First-principles data

Crystal  Symmetry  Functional  Formation energy [eV per atom]
CdHoLiP₂  Pnma, orthorhombic  r2SCAN  -0.94
SrB6O10  P21  HSE06  -2.59
K2SrTe2  P-3m1  r2SCAN+rVV10  -1.46
NbRuGaO₆  P2₁, monoclinic  r2SCAN  -2.06
BiLaSbO₆  P2₁/c, monoclinic  r2SCAN+rVV10  -2.14
ScSiBi₄  C2/m, monoclinic  r2SCAN+rVV10  -0.23
Fe₂LiSbO₆  Cmc2₁, orthorhombic  r2SCAN+U  -1.72
AuZrMg₂  C2/m, monoclinic  r2SCAN  -0.34
Mn₂CuS₃  Ibam, orthorhombic  r2SCAN  -0.75
TaSc₂S₅  P1̄, triclinic  r2SCAN+rVV10  -1.80
Mn₄BaF₁₁  P2₁, monoclinic  r2SCAN  -3.13
Th2ZrNbSb2  Immm  PBEsol  -0.62